Computed values

At the PBEsol level, As-substituted Si site at the tetragonal MoSi$_{2}$(110)–bcc Ta(110) coincidence-lattice interface (1 solute per 1.06 nm², 3:7 surface unit cell match, twist angle 24.7°, Ta strain 1.4% and -3.1%) (remark: not checked against measurements; an idealized interface, with no sites tried inside the Ta) shows an impurity segregation energy at the most favourable site with respect to a substitutional lattice site in bulk MoSi$_{2}$ (negative = exothermic) of -0.41 eV.